First-principles data

crystal & space group & system & theory & result \\
\hline
SrHfPd$_{2}$ & P4/mmm & neutral Pd vacancy (V$_{\mathrm{Pd}}$), 32-atom supercell, elemental reference states & PBEsol & energy of formation 2.1 eV \\
Ca$_{6}$Sn$_{2}$O & P$\bar{3}$m1 & (10$\bar{1}$1) face, 12.3 Å thick film & PBEsol & work function 3.0 eV \\
Cd$_{3}$Zn$_{2}$S$_{3}$Te$_{2}$ & I$\bar{4}$m2 & neutral Cd vacancy (V$_{\mathrm{Cd}}$) (next to 4 S), 30-atom supercell, elemental reference states & r²SCAN & energy of formation 3.8 eV \\
Hf$_{2}$ZrTaFe$_{8}$ & P3m1 & - & PBEsol & density of states within about 0.4 eV of the Fermi energy 1.113 states/eV per atom; spin polarization around the Fermi energy -11.35 %; Voigt–Reuss–Hill shear modulus 82.76 GPa; Hill-averaged Young's modulus 215.8 GPa; single-crystal elastic constant C11 281.1 GPa; single-crystal elastic constant C12 124.6 GPa \\
InSb2Te4 & R-3m & - & r2SCAN+D3(BJ) & E$_{form}$ -0.2 eV atom⁻¹ \\
Sr$_{2}$Zn$_{3}$Al$_{4}$Si & P$\bar{4}$m2 & neutral Al vacancy (V$_{\mathrm{Al}}$) (site 1 of 3), periodic cell with 30 atoms & r²SCAN & density of states within about 0.4 eV of the Fermi energy 0.350 states/eV per atom \\
Mg$_{3}$Y$_{4}$Ru$_{2}$ & P2/m & - & HSE06 & density of states within about 0.4 eV of the Fermi energy 0.606 states/eV per atom \\
ScNiP & Pnma & (010) face, 5.6 Å thick film & r²SCAN & average distance from each atom to its closest neighbor 2.381 Å; film thickness measured between the outermost atomic centers 3.882 Å; minimum interatomic distance 2.190 Å \\